First-principles data

Ga4NPSbAs [I-4]; PBEsol; bulk modulus 85 GPa